First-principles data

DFT (PBEsol) predicts that a two-dimensional structure of SnSe (stannous selenide) (under an in-plane biaxial strain of +4.8%) has an ionisation energy of 5.0 eV.
DFT (PBEsol) predicts that a two-dimensional structure of BiNbS2Se2 has an ionisation energy of 5.5 eV.
HSE06+D3(BJ) gives a two-dimensional structure of Bi2CdSe4 (with the lattice vectors of PbBi2Se4) an ionisation energy of 6.2 eV.
HSE06@PBE gives a two-dimensional structure of BrNSn2 (+1.6% in-plane uniaxial strain perpendicular to the shortest lattice vector) an ionisation energy of 5.7 eV.
DFT (PBEsol) predicts that a two-dimensional structure of HfO2S3SeZr (under an in-plane biaxial strain of +1%) (remark: doubtful) has an ionisation energy of 5.3 eV.
r2SCAN+D3(BJ) gives a two-dimensional structure of Ga4S2SeTe (under an in-plane biaxial strain of +1%) (remark: doubtful) an ionisation energy of 5.9 eV.
PBE0@PBE predicts that a two-dimensional structure of HfSe2 (hafnium(IV) selenide) has an ionisation energy of 6.2 eV.
DFT (PBE) predicts that a two-dimensional structure of WTe2 (tungsten(IV) telluride) has an ionisation energy of 4.7 eV.
MS2 predicts that a two-dimensional structure of In6SSe5 (under an in-plane biaxial strain of +1%) has an ionisation energy of 6.1 eV.
DFT (PBE) predicts that a two-dimensional structure of SSe3W2 (uniaxial ε = +1% along the shortest lattice translation) has an ionisation energy of 5.2 eV.
DFT (PBEsol) gives a sheet of Hf3TiS8 an ionisation energy of 6.1 eV.
DFT (PBEsol) predicts that a two-dimensional structure of In2S3Sb2Te3 has an ionisation energy of 5.0 eV.
HSE06 hybrid DFT gives a two-dimensional structure of WSe2 (tungsten(IV) selenide) an ionisation energy of 5.5 eV.
r2SCAN meta-GGA predicts that a sheet of BiOCl has an ionisation energy of 7.6 eV.
PBE+D4 gives a two-dimensional structure of Al4SSe2Te (remark: doubtful) an ionisation energy of 5.4 eV.
DFT (PBE) predicts that a two-dimensional structure of Sb2Se2Te (under an in-plane biaxial strain of +4.5%) (remark: doubtful) has an ionisation energy of 5.3 eV.
DFT (PBEsol) gives a two-dimensional structure of Hf2PtS8Sn an ionisation energy of 6.3 eV.
DFT-LDA gives a two-dimensional structure of BiGaSe2Te (remark: doubtful) an ionisation energy of 5.9 eV.
HSE06 hybrid DFT predicts that a two-dimensional structure of SbTe6Y3 (remark: doubtful) has an ionisation energy of 6.4 eV.
DFT (PBEsol) predicts that a two-dimensional structure of BrClIn2 (remark: doubtful) has an ionisation energy of 4.9 eV.
DFT (PBEsol) predicts that a two-dimensional structure of PtSe4Zr has an ionisation energy of 5.0 eV.
AM05 gives a two-dimensional structure of Hg2WO4 (mercury(I) tungstate) an ionisation energy of 6.3 eV.
DFT (PBEsol) predicts that a two-dimensional structure of BiSb3Se2Te4 (uniaxial ε = +1% along the shortest lattice translation) has an ionisation energy of 5.1 eV.
DFT (PBEsol) gives a two-dimensional structure of Bi4OSe5 (remark: doubtful) an ionisation energy of 5.7 eV.